Simulation summary

formula & symmetry & system & theory & calculated direct band gap [eV] \\
\hline
CdSrS₂O₈ & Amm2 & - & DFT-LDA & 3.245 \\
ordered Si₀.₅Ge₀.₅ & P3m1 & uniaxially strained by +2.4% along [11-20] & PBE0 & 1.554 \\